| compound | system | theory | remark | result |
|---|---|---|---|---|
| interstitial C at the coincidence interface of B20 CoSi(001) with Ta-terminated WC-type TaN(0001) | A = 1.54 nm² per solute, coincidence lattice of 8:21 surface meshes, azimuthal rotation 0°, TaN strained by -0.5% and -1.5% | r2SCAN | not checked against measurements; an idealized interface, with no sites tried inside the TaN; the host has moments that may be an artifact; the interface was relaxed in a higher electronic state | segregation energy from an interstitial site in bulk CoSi (negative if bound) (most stable site) -3.79 eV |
| interstitial fluorine at the coincidence boundary between B20-type CoSi(001) and the N-terminated TiN(111) surface | ground-state interstitial site, one solute per 1.15 nm² of interface, 6:15 surface-cell match, rotation angle 0°, TiN under 1.5% and -2.4% in-plane strain | r2SCAN | not checked against measurements; an idealized interface, with no sites tried inside the TiN; may not be fully relaxed; the host has moments that may be an artifact; the interface was relaxed in a higher electronic state | segregation energy from an interstitial site in bulk CoSi (negative if bound) -4.14 eV |
| interstitial H at the coincidence interface of B20 CoSi(001) with bcc Ta(110) | 1 solute per 1.15 nm², 6:15 surface unit cell match, twist angle 1°, Ta strain 2.7% and -3.2% | r2SCAN | not checked against measurements; an idealized interface, with no sites tried inside the Ta; the host has moments that may be an artifact; the interface was relaxed in a higher electronic state | segregation energy from an interstitial site in bulk CoSi (negative if bound) (most stable site) -1.37 eV |
| interstitial B at the coincidence interface of B20 CoSi(001) with O-terminated α-quartz SiO2(0001) | one solute atom per 1.54 nm², matched at 8:7 surface cells, rotated by 0°, SiO2 strained by 2.9% and 1.8% | r2SCAN | not checked against measurements; an idealized interface, with no sites tried inside the SiO2; the partner has distorted; the host has moments that may be an artifact; the interface was relaxed in a higher electronic state | segregation energy from an interstitial site in bulk CoSi (negative if bound) (most stable site) -3.30 eV |